Simulation summary

According to HSE06, Gd8RhTa7O32 (#5) has a calculated band gap with spin-orbit coupling of 3.57 eV. According to r²SCAN, Ga2RhNiSr (001) (#129) has an adsorption energy of whole CH4 in r2SCAN of -0.12 eV. At the r²SCAN level, a neutral Ni vacancy in GdNi3 (P63/mmc) shows a change of the net moment by a vacancy of 1.11 μB. At the r2SCAN+rVV10 level, ThPt2La4Te8 (#82) shows a density of 7.82 g/cm³, an energy above competing phases of 69 meV/atom and a cohesive energy of 5.23 eV/atom.